Calculated properties

Crystal & System & Theory & Remark & Ground-state Bader charge of O [e] & net Bader charge of the core-ionized oxygen atom, core-hole charge included [e] \\
\hline
(101)-oriented α-cristobalite SiO$_2$ with a single-silanol surface concentration of 4.9 × 10¹⁴ cm⁻² & surface O atom (bonded to Si, and to Y of the adsorbate; level with the adsorbate-free surface's top heavy atom; one of 2 alike) beside the adsorbed product of the step Y-O-H* + HfCl4 → Y-O-HfCl3* + HCl (earlier: YCp3 binds at O-H and loses Cp as CpH, then H2O replaces the grafted group's Cp with OH, releasing CpH (twice)), surface coverage 0.61 nm⁻² & r2SCAN on r2SCAN+rVV10 geometries & one OH had gained or lost an atom beforehand, which the equation doesn't show; the product may have lower forms & -1.53 & -0.85 \\